Computed values

revPBE gives the Cu-Pt compound CuPt (space group #123) (remark: doubtful: the cell and its end members may not have kept one structure) an energy of mixing from Cu and Pt in the Fm-3m structure of -120.6 meV/atom.